Simulation summary

With HSE06 on r2SCAN+rVV10 geometries, we obtain for a freestanding ZrO₂ membrane with (-111) faces and 2 cation layers, derived from the monoclinic P21/c polymorph (4 O replaced by 2 F apiece on each surface per 44 Å² cell) (remark: this method missed its lab check; it may have no barrier to the lower form; only metastable; the k-mesh can miss a band edge) an ionisation energy (from the bulk band edge, face with the higher vacuum level) of 10.65 eV and an ionisation energy (from the bulk band edge, face with the lower vacuum level) of 10.57 eV. With r2SCAN+rVV10, we obtain for a freestanding Hf₀.₅Zr₀.₅O₂ membrane with (111) faces and 2 cation layers, derived from the monoclinic P21/c polymorph (Hf and Zr ordered in alternating planes, 4 × (O → 2 F) per face per 49 Å² surface cell) (remark: the same calculation in HSE06 missed its lab check; it may have no barrier to the lower form; only metastable; the k-mesh can miss a band edge) an ionisation energy (from the bulk band edge, face with the higher vacuum level) of 10.10 eV and an ionisation energy (from the bulk band edge, face with the lower vacuum level) of 10.07 eV. With r2SCAN+rVV10, we obtain for a free-standing (111) film of 3 cation layers cut from polar orthorhombic (Pca21) HfO2 (polar axis c, in-plane lattice relaxed, with areas as cut, bare) (remark: not checked against measurements; the k-mesh can miss a band edge) an ionisation energy (polarization's positive face) of 6.11 eV, an ionisation energy (polarization's negative face) of 7.50 eV, an electron affinity (polarization's positive face) of 2.16 eV, an electron affinity (polarization's negative face) of 3.55 eV and a theoretical band gap (counting any surface states) of 3.95 eV.